According to PBEsol ΔSCF on r2SCAN geometries, V_O–Mg_In in c-indium oxide (charge +1, on the In site with 6 O at 2.13 to 2.23 Å, atom: Mg with 5 O at 2.01 to 2.13 Å, part of the defect) (remark: such values missed their lab check, which had only other elements; the frozen core may make Mg's shifts 10 to 20% too large) has a ΔEB(Mg 2p) relative to Mg_In (q = -1) of 0.76 eV.
According to r2SCAN + transition-state theory with r2SCAN vibrations, diplatinum silicide (space group I4/mmm) (off-stoichiometric, +0.2 at.% Pt) (remark: this method missed its lab check on diffusion in compounds; a lower path may exist) has an activation energy for net-transport (non-tracer) diffusion of whole formula units in the basal plane at 300 °C of 2.89 eV, a log10 of the mass-transport (not tracer) diffusion coefficient of whole formula units in cm²/s at 100 °C in the basal plane of -41.0, a log10 of the mass-transport (not tracer) diffusion coefficient of whole formula units in cm²/s at 300 °C in the basal plane of -27.0, a log10 of the mass-transport (not tracer) diffusion coefficient of whole formula units in cm²/s at 400 °C in the basal plane of -23.2, a pre-exponential factor of the net-transport (non-tracer) diffusion coefficient of whole formula units in the basal plane of 0.03 cm²/s and a diffusional activation volume, net transport of stoichiometric formula units rather than tracer, in-plane (basal) of 0.73 atomic volumes.
At the HSE06 on r2SCAN geometries level, a Ga atom (neighbours O at 1.83, 1.85 and 1.93 Å; H at 1.55 Å; nearest metal Ga at 2.73 Å; 1.55 Å from the defect) at an O vacancy holding one H (charge +1; as H on metal; the missing O was bonded to 3 In and 1 Ga; nearest metals Ga at 1.9 Å, In at 2.5 Å, In at 2.5 Å, In at 2.6 Å and Ga at 3.3 Å) in low-density a-InGaZnO4 (ρ = 5.53 g/cm³) (remark: such values missed their lab check; a learned potential made the glass) shows a NQCC C_Q for Ga-71 of -28.9 MHz and an electric field gradient asymmetry parameter of 0.56.
According to r²SCAN, Si3Ge (P-4m2) with P on 2.08% of the Si sites (7.5×10²⁰ cm⁻³) (ordered alloy, periodic array of neutral dopants, site beside 4 Si, at the undoped r2SCAN lattice, site symmetry -42m, no spin-orbit coupling) (remark: not checked against measurements; another form is close in energy, and other methods may prefer it) has an electron Fermi energy (EF − Ec) from the unperturbed host band structure at the same carrier concentration of 0.403 eV and a density of states at the Fermi energy for a rigid-band model of the pristine host with equal electron density of 4.2e+21 per eV per cm³.
According to r2SCAN+rVV10, polar orthorhombic (Pca21) ZrO2 with Sm on 6.25% of the cation sites and compensating vacancies on 1.56% of the O sites (stress-free, single Zr30Sm2O63 special quasirandom structure, collective polarization reversal through the nonpolar tetragonal intermediate) has an average relative displacement of anions and cations on polarization reversal of 0.524 Å and a mean effective charge of an anion over its switching displacement of -1.97 e.
At the r2SCAN+rVV10 level, the reaction MoOCl4 → MoOCl3* + Cl* on amorphous MoO3, OH coverage 4.1 nm⁻² (native MoOx model) (surface cell area 1.46 nm²) (remark: this method missed its lab check on barriers; from a constrained structure, not a true saddle; one patch of a glass that a learned potential made) shows a surface reaction barrier starting from the adsorbed state of 0.64 eV and an ETS relative to the separated reactants of -0.31 eV.
At the RPBE//rev-vdW-DF2 level, the reaction acac* → CH3C(O)CHC(CH2)O* + H* on Mo(321) (acac: acetylacetonate) (remark: not checked against measurements) shows a ΔE_rxn (species adsorbed separately) of -0.47 eV.
According to HISS, W_Si in zinc-blende SiGe (ordered-alloy cell, N↑ − N↓ equivalent to 2 μB with defect charge 0 and 1 μB with defect charge -1) (remark: the same atoms are lower as another defect; the spin is unsure; this method missed its lab check) has a trap level Et − Ev (-/0) of 1.34 eV and a trap depth Ec − Et (-/0) of 0.01 eV.